Calculated properties

Compound, Functional, Result
Pt/Pd/Ir(111) at −1.8% strain, RPBE with the computational hydrogen electrode, oxygen reduction overvoltage 0.409 V
Pd3Au/Ir(111) at −1% strain, RPBE with the computational hydrogen electrode, oxygen reduction overvoltage 0.483 V; overpotential for HER 0.01 V
Rh₃Ag on Ru(0001) with an applied strain of −1%, RPBE with the computational hydrogen electrode, oxygen reduction overvoltage 1.22 V
−2% strained Au/Ag(111), RPBE with the computational hydrogen electrode, oxygen reduction overvoltage 0.846 V
Rh₃Ru on Ir(111) with an applied strain of +2%, RPBE with the computational hydrogen electrode, oxygen reduction overvoltage 1.43 V
Ir(111)-supported Rh₃Ag, RPBE with the computational hydrogen electrode, oxygen reduction overvoltage 1.19 V; overpotential for HER 0.32 V
Rh3Ru/Ru/Pt(111) at +0.5% strain, RPBE with the computational hydrogen electrode, oxygen reduction overvoltage 1.53 V
Pt₃Ru on Ir/Ru(0001) with an applied strain of +2%, RPBE with the computational hydrogen electrode, oxygen reduction overvoltage 1.18 V; overpotential for HER 0.08 V
Au/Pt(111), RPBE with the computational hydrogen electrode, oxygen reduction overvoltage 0.834 V
Rh(111)-supported Cu₃Rh, RPBE with the computational hydrogen electrode, oxygen reduction overvoltage 1.30 V; overpotential for HER 0.25 V